First-principles data

Li2MgGa (space group Fm-3m, No. 225); BEEF-vdW; volume per atom 17 Å3/atom
KAgZrF6 (space group P312, No. 149), at 5 GPa; DFT-LDA; volume per atom 15 Å3/atom
Ca5Mg (space group P4/mmm, No. 123); GGA-PBEsol; bulk resistivity × MFP, basal plane 15.74 10⁻¹⁶ Ω m²; product of resistivity and electron mean free path along the c direction 15.28 10⁻¹⁶ Ω m²; Poisson's ratio (Hill) 0.309; aggregate compressional wave velocity V_P 4.352 km/s; speed of sound (shear waves, polycrystal) 2.289 km/s; θ_D from the mean sound velocity 228.0 K
RaNaSF (space group P4/nmm, No. 129); GGA-PBEsol; C13 29.63 GPa; C33 55.18 GPa; C44 24.05 GPa; Poisson's ratio (Hill) 0.279; aggregate compressional wave velocity V_P 3.590 km/s; speed of sound (shear waves, polycrystal) 1.988 km/s